Task: estimate the r2SCAN+rVV10 result for a gain peak (mostly the Si-H stretch of SiH bonded to four Si) in the infrared difference spectrum (after less before, reacting groups only, field normal to the surface, 20 cm-1 line width) of the step SiH4(g) → SiH3* + H* (at an adatom and the nearest rest atom (bare Si and bare Si)) on clean Si(111)-2×2 with adatoms (1.5 nm² cell) (remark: not checked against measurements; this method's intensities are noisy on Si and Ge, and weak ones by twofold or more; the product may have lower forms).
Answer: ΔI_IR gained per cell (equal-height single line) 52 km/mol